Crystal; System; Functional; Remark; Bader atomic charge of the Co atom taking part in the reaction, at the transition state [e]; Bader atomic charge of the C atom taking part in the reaction, at the transition state [e]; Bader atomic charge of the H atom taking part in the reaction, at the transition state [e]
bare Co(0001) slab; "reaction Ru(EtCp)2 → C14H17Ru* + H* (by C-H scission; Ru(EtCp)2 = bis(ethylcyclopentadienyl)ruthenium) at a full inhibitor layer of acetylacetone (enol) (bound by Hacac → C5H7O2* + ½ H2; 2.7 per nm²), less one molecule per cell,, cell footprint 1.47 nm²"; r²SCAN+rVV10; "an unconfirmed saddle; the inhibitors move aside, over an unknown barrier"; 0.00; -0.31; -0.03